β-ZrF4(100) with one added ZrF4 unit, reaction Zr* + 4 F* + 4 SiI4(g) → ZrI4(g) + 4 SiFI3(g) at the added Zr atom (originally bonded to 6 F), 1.54 nm² cell
functional: r²SCAN+rVV10
remark: this method missed its lab check on which materials etch
net reaction energy per atom removed: 0.89 eV

the reaction 5 MoI4(g) + 8 SiH3CH3(g) → Mo5Si3(s) + 5 SiI4(g) + 8 H2(g) + 8 CH4(g)
functional: rev-vdW-DF2
remark: this method missed its lab check, putting depositions too far uphill
electronic energy of reaction: -14.22 eV
ΔG at 200 °C with each gas at 1 bar: -16.88 eV
ΔG at 300 °C with each gas at 1 bar: -17.45 eV
ΔG at 400 °C with each gas at 1 bar: -18.03 eV